Computed values

Task: estimate the DFT (PBEsol) result for Ge incorporated on the In sublattice (Ge_{In}) (next to 3 As and 1 P) in In₂Ga₃P₂As₃ (Cm) (1 of 6 replaced) (remark: doubtful).
Answer: substitution energy 0.69 eV

Q: What does DFT (PBEsol) give for MnGaAlO4 (Cmcm) (remark: not the ground state; doubtful)?
A: The calculated widest gap near the Fermi level is 0.213 eV.

Q: What does HSE12s give for Au₈In(100) (C2/m) (12.9 Å slab) (remark: doubtful)?
A: The density of states within about 0.2 eV of the Fermi level is 0.262 states/eV per atom.

Task: estimate the OFR2 result for Cd₃SSe₂(010) (Cc) (12.7 Å slab).
Answer: electron affinity 4.37 eV